Computed values

r²SCAN + Kubo-Greenwood on PBEsol geometries gives Co randomly substituted for Ru in Ru (elemental ruthenium) (space group No. 194) (defect-to-lattice-site ratio 12.0:100, initial spin moments aligned parallel, no thermal displacements, directional average) (remark: functionals differ widely on it; this functional tends to overestimate metals' moments) a spin-up residual resistivity (spin parallel to the initial moments) of 68 micro-ohm cm and a ρ_0↓ (↓ = spin antiparallel to the starting moments) of 4.5 micro-ohm cm.
LAK on r²SCAN geometries predicts that an O atom (bonded to 1 In and 3 Ga; 3.00 Å from the defect) at an O vacancy holding one H (charge -1; as H on metal; the missing O was bonded to 1 In, 1 Ga and 2 Zn; nearest metals Zn at 1.8 Å, Zn at 1.9 Å, Ga at 2.1 Å, In at 2.4 Å and In at 3.4 Å) in amorphous multicomponent oxide with In, Ga and Zn cations in a mole ratio of 2:3:1 (remark: such values missed their lab check; a learned potential made the glass; metals trap two of the electrons, and in HSE06 such forms are almost never as stable as charge +1) has a NQCC C_Q for ¹⁷O of 2.86 MHz.
DFT-r2SCAN gives a complex of a Cu-for-Ga substitution and interstitial H in zinc-blende gallium monoarsenide (space group No. 216) (N↑ − N↓ equivalent to 1 μB at q = 0 and 0 μB at q = -1) (remark: depends on the cell's size; such energies were too low in their lab check) a vertical emission energy for radiative electron capture at charge state 0 of 0.75 eV, a vertical optical transition energy for electron ionization at q = -1 of 0.86 eV, a vertical emission energy for recombination of a valence band hole with the defect in charge state -1 of 0.10 eV and a vertical photoionisation energy for hole release from charge state 0 of 0.21 eV.
DFT-r2SCAN predicts that a Re-for-Al substitution in α-aluminum(III) oxide (ground-state structure at each charge state q) (remark: the supercell may bias an open shell's anisotropy; not checked against measurements) has a strain derivative of the defect formation energy, dE_f/dε, for biaxial tension in the (001) plane, q = +1, E_F at the VBM of -131 meV/% and a rate of change of formation energy with axial tensile strain, stress applied along [100] only, charge +1, electron chemical potential at the valence band maximum of -46 meV/%.
r²SCAN+rVV10 gives the reaction Ta-N + H2 → Ta-H + H-N of one molecule with one Ta-N bond in amorphous Ta3N5 (at one 2.18 Å bond picked as typical, with the attacked Ta bonded to 6 N, and the leaving N to 3 Ta at angles of 92° and 95° to the bond, before the molecule comes) (remark: a learned potential made the glass) a Bader charge on the attacked Ta atom of 2.54 e and a Bader charge of the leaving nitrogen of -1.46 e.
HSE06 ΔSCF on r²SCAN+rVV10 geometries predicts that a surface Ga atom (bonded to 3 O, and to O of the adsorbate; 0.1 Å below the adsorbate-free surface's top heavy atom; Ga-O 1.76 to 1.87 Å, Ga-adsorbate O 1.94 Å) beside reacted HCOOH (split into CHO2 (on Ga) and H (on O)) on bare β-Ga2O3(010) (coverage 0.73 per nm²) (remark: its lab check passed, but had no case like this; the surface is metastable, as it has a lower form; other products may be lower) has a Ga 2p3/2 BE shift from the substrate signal of -0.09 eV.
DFT-HSE06 predicts that a Cr-for-Hf substitution in HfZrO4 (hafnium zirconate) (space group No. 7) (polar orthorhombic phase, Hf and Zr in alternate (001) planes, charge 0, spin 1, about C1 symmetry, nucleus: O with 1 Cr at 1.79 Å, 1 Hf at 2.32 Å and 1 Zr at 2.32 Å, 1.79 Å from the atom with the most spin) has an isotropic hyperfine parameter a for ¹⁷O of 5.26 MHz, an anisotropic part b of the ¹⁷O hyperfine interaction (A∥ = a_iso + 2b) of -7.82 MHz, a ¹⁷O C_Q of 4.34 MHz, an asymmetry parameter η of 0.38, a N↑ − N↓ in the atom's Voronoi cell of -0.058 electrons and a s-projected spin magnetization within the atom's PAW sphere of -0.002 electrons.
DFT-r2SCAN gives an Al-for-Si substitution in Pd2Si (dipalladium silicide) (space group No. 189) (energetically preferred site among the inequivalent ones) (remark: not checked against measurements) a defect formation energy of dissolved Al, chemical potentials fixed by bulk Al and bulk Si of -0.47 eV.
DFT-r2SCAN gives an ordered alloy with Te on 1 of 16 Mo sites in Mo (space group Im-3m) (neutral Mo15Te cell of symmetry Pm-3m, in tension along [100], other stresses relaxed) a strain energy at 13.4% tensile strain of 190.9 meV/atom, a strain energy at 15% tensile strain of 225.1 meV/atom and a strain energy at 17.5% tensile strain of 274.6 meV/atom.
B3LYP-D4/C-PCM predicts that the third transition state in the aqueous cleavage of the Si-O bond of Si(CH3)F2-OSiH3 (a cluster model of a low-k organosilicate) by water (helped by H3PO4) (3 further explicit waters, etchant at 1 mol/L, associative path; at this point: Si-O breaks and H transfer) has an internuclear distance of the scissile Si–O bond to the leaving group of 1.849 Å and an imag. freq. (abs. value) of 196 cm⁻¹.
optB86b-vdW predicts that 6-layer WSe2 stacked AbA BcB CaC BcB CaC AbA from bottom to top (atomic planes listed from the bottom, A/B/C for anions and a/b/c for cations) (remark: not checked against measurements) has an avg. ESP at layer 2 atoms minus avg. ESP at layer 1 atoms (bottom-up numbering) of -41.1 mV, an avg. ESP at layer 3 atoms minus avg. ESP at layer 2 atoms (bottom-up numbering) of -48.9 mV, an avg. ESP at layer 4 atoms minus avg. ESP at layer 3 atoms (bottom-up numbering) of 47.6 mV, an avg. ESP at layer 5 atoms minus avg. ESP at layer 4 atoms (bottom-up numbering) of -49.7 mV and an avg. ESP at layer 6 atoms minus avg. ESP at layer 5 atoms (bottom-up numbering) of -58.5 mV.
transition-state theory on ωB97M-V//r²SCAN+rVV10 predicts that the ligand transfer F* + SiCl3(CH3) → Cl* + SiFCl2(CH3), which hands Cl to a top In atom (originally bonded to 6 F) on InF3(01-12) facet (1.17 nm² surface cell) (remark: r2SCAN+rVV10 missed its lab check on barriers) has a log10 of the rate of passing over the activation barrier in s⁻¹ per available site, gas reactant at 1 Torr, 150 °C of 2.7, a log10 of the rate of passing over the activation barrier in s⁻¹ per available site, gas reactant at 1 Torr, 250 °C of 2.4, a log10 of the rate of passing over the activation barrier in s⁻¹ per available site, gas reactant at 1 Torr, 350 °C of 2.2, a log10 of the kinetic constant in s⁻¹ for the adsorbed molecule passing over the barrier at 150 °C of 8.8, a log10 of the kinetic constant in s⁻¹ for the adsorbed molecule passing over the barrier at 250 °C of 9.6 and a log10 of the kinetic constant in s⁻¹ for the adsorbed molecule passing over the barrier at 350 °C of 10.1.
rev-vdW-DF2//r²SCAN+rVV10 gives the reaction N-H* + SiMe3(NMe2) → N-SiMe3* + HNMe2 (first ligand exchange) on TaN(0001) (θ phase), NH-terminated with every next-layer N site filled by NH (0.89 nm² surface cell) (remark: not checked against measurements; its electronic state is in doubt) a precursor-state adsorption energy before reaction (negative = bound) of -0.53 eV, a reaction energy with both reactants and products at infinite separation of -0.15 eV, a reaction energy from separated reactants to adsorbed products, before desorption of -0.55 eV and a desorption energy of the gaseous product of 0.40 eV.
CCSD(T)//ωB97X-D3(BJ) predicts that the gas-phase ion-pair formation e⁻ + Si(nPr)(OMe)3 → Si(nPr)(OMe)2⁺ + OCH3⁻ + e⁻ (remark: not checked against measurements) has a thermodynamic threshold (T = 0 K) of 9.55 eV.
r²SCAN molecular dynamics gives one impact of a neutral 50 eV Ar atom on freestanding graphene (incidence angle 55° from the surface normal, impact parameters 1.92 and 1.27 Å to two top-layer C atoms, slab at 0 K, depth measured from the topmost host atom, positive inward) (remark: one trajectory, not a mean) a depth z of the projectile 26.5 fs into the simulation of -1.38 Å, a depth z of the projectile 27.4 fs into the simulation of -1.34 Å, a depth z of the projectile 36.5 fs into the simulation of -1.19 Å, a depth z of the projectile 54.1 fs into the simulation of -1.72 Å, a depth z of the projectile 72.1 fs into the simulation of -2.73 Å and a depth z of the projectile 84.1 fs into the simulation of -3.43 Å.
r²SCAN+rVV10 predicts that (001)-oriented polar orthorhombic Hf0.5Zr0.5O2 (space group Pca2_1) between short-circuited (110)-oriented tantalum electrodes (8 cation planes thick, ordered alloy, bcc Ta strained to fit the film, abrupt single-domain model, polarization counted from cubic fluorite, polarized from bottom to top, with one O moved from the film's outermost layer into the electrode at the top interface, one per 79 Å², neutral cell, planes counted from the interface that the polarization points away from) (remark: not checked against measurements) has a DOS at the Fermi level in cation layer 7 of 0.015 per eV per cation and a DOS at the Fermi level in cation layer 8 of 0.28 per eV per cation.